First-principles data

* Ge(OH)3-OGe(OH)3 in water, prior to attack on the bond marked by the dash: B3LYP-D4/C-PCM d(Ge–O) for the bond to the leaving group 1.780 angstrom
* the second transition state in the aqueous cleavage of the Ge-O bond of GeF3-OSiH3 (a cluster model of SiGe's oxide) by H3PO4, 3 further explicit waters, etchant at 1 mol/L, associative path; at this point: Ge-O forms: B3LYP-D4/C-PCM d(Ge–O) for the bond to the leaving group 1.796 angstrom, magnitude of the unstable-mode frequency 59 cm-1, d(Ge–O) of the forming bond 3.057 angstrom, angle of the bond being formed to the leaving-group bond 72 °
* gaseous Ge(OMe)4, name: tetramethoxygermane: ωB97X-D3(BJ) distance from central Ge to ligand O 1.753 angstrom, smallest O–Ge–O bond angle 107 °, largest oxygen–germanium–oxygen bond angle 114 °
* the second intermediate in the aqueous cleavage of the Ge-O bond of GeCl3-OGeH3 (a cluster model of GeO2) by acid hydrolysis with H3O⁺, 3 further explicit waters, etchant at 1 mol/L, associative path; at this point: adduct: B3LYP-D4/C-PCM d(Ge–O) for the bond to the leaving group 1.851 angstrom
* first intermediate in the aqueous cleavage of the Ge-O bond of Ge(OH)3-OH by HF with H3O⁺, 3 further explicit waters, etchant at 1 mol/L, its parts already together, associative path; at this point: adduct: B3LYP-D4/C-PCM d(Ge–O) for the bond to the leaving group 1.833 angstrom, d(Ge–F) of the new bond 1.879 angstrom, angle between the newly formed bond and the leaving-group bond 88 °
* the first intermediate in the aqueous cleavage of the Ge-O bond of GeCl(OH)2-OGeH3 (a cluster model of GeO2) by H3PO4, 3 further explicit waters, etchant at 1 mol/L, associative path; at this point: adduct: B3LYP-D4/C-PCM d(Ge–O) for the bond to the leaving group 1.788 angstrom
* TS3 for Ge–O cleavage by HCl in the GeO2 cluster model GeCl(OH)2-OGeH3 in aqueous solution, 3 further explicit waters, etchant at 1 mol/L, its parts already together, associative path; at this point: Ge-O breaks: B3LYP-D4/C-PCM d(Ge–O) for the bond to the leaving group 2.480 angstrom, magnitude of the unstable-mode frequency 89 cm-1
* first transition state in the aqueous cleavage of the Ge-O bond of Ge(OH)3-OGeH3 (a cluster model of GeO2) by H2O2 (keeping its O-O bond), 3 further explicit waters, etchant at 1 mol/L, associative path; at this point: Ge-O forms: B3LYP-D4/C-PCM (remark: the vibrations don't confirm a saddle) d(Ge–O) for the bond to the leaving group 1.773 angstrom, d(Ge–O) of the forming bond 2.341 angstrom, angle of the bond being formed to the leaving-group bond 79 °
* TS2 (Ge–O bond cleavage, GeO2 model cluster Ge(OH)3-OGe(OH)3, aqueous HF + H3O⁺ etchant), 3 further explicit waters, etchant at 1 mol/L, its parts already together, associative path; at this point: H transfer: B3LYP-D4/C-PCM d(Ge–O) for the bond to the leaving group 1.932 angstrom, magnitude of the unstable-mode frequency 348 cm-1
* first transition state in GeO2 hydrolysis in liquid water, modeled as Ge-O bond breaking in the Ge(OGeH3)(OH)2-OGeH3 cluster, 3 further explicit waters, in pure water, associative path; at this point: Ge-O forms: B3LYP-D4/C-PCM d(Ge–O) for the bond to the leaving group 1.788 angstrom, magnitude of the unstable-mode frequency 65 cm-1, d(Ge–O) of the forming bond 2.470 angstrom, angle of the bond being formed to the leaving-group bond 175 °
* first reaction intermediate formed when the HF2⁻ ion cleaves the Ge-O bond of Ge(OH)3-OGeH3 (a model cluster for GeO2) in aqueous solution, 3 further explicit waters, etchant at 1 mol/L, associative path; at this point: adduct: B3LYP-D4/C-PCM d(Ge–O) for the bond to the leaving group 1.874 angstrom, d(Ge–F) of the new bond 1.917 angstrom, angle between the newly formed bond and the leaving-group bond 180 °
* third transition state in the aqueous cleavage of the Ge-O bond of GeF3-OSiH3 (a cluster model of SiGe's oxide) by HF, 3 further explicit waters, etchant at 1 mol/L, associative path; at this point: H transfer: B3LYP-D4/C-PCM d(Ge–O) for the bond to the leaving group 1.914 angstrom, magnitude of the unstable-mode frequency 439 cm-1
* the first transition state in the aqueous cleavage of the Ge-O bond of GeCl3-OGeH3 (a cluster model of GeO2) by HCl, 3 further explicit waters, etchant at 1 mol/L, its parts already together, associative path; at this point: Ge-Cl forms: B3LYP-D4/C-PCM d(Ge–O) for the bond to the leaving group 1.756 angstrom, magnitude of the unstable-mode frequency 91 cm-1, d(Ge–Cl) of the forming bond 2.898 angstrom, angle of the bond being formed to the leaving-group bond 81 °
* fifth transition state in the aqueous cleavage of the Ge-O bond of GeF3-OGe(OH)3 (a cluster model of GeO2) by HF, 3 further explicit waters, etchant at 1 mol/L, associative path; at this point: Ge-O breaks: B3LYP-D4/C-PCM d(Ge–O) for the bond to the leaving group 3.053 angstrom, magnitude of the unstable-mode frequency 65 cm-1
* third intermediate in the aqueous cleavage of the Ge-O bond of Ge(OH)2F-OSiH3 (a cluster model of SiGe's oxide) by HF with H3O⁺, 3 further explicit waters, etchant at 1 mol/L, its parts already together, associative path; at this point: adduct: B3LYP-D4/C-PCM d(Ge–O) for the bond to the leaving group 1.798 angstrom
* intermediate in the aqueous cleavage of the Ge-O bond of GeH2(GeH3)-OH (a cluster model of germanium) by F⁻, 3 further explicit waters, etchant at 1 mol/L, associative path; at this point: adduct: B3LYP-D4/C-PCM d(Ge–O) for the bond to the leaving group 1.953 angstrom, d(Ge–F) of the new bond 2.181 angstrom, angle between the newly formed bond and the leaving-group bond 174 °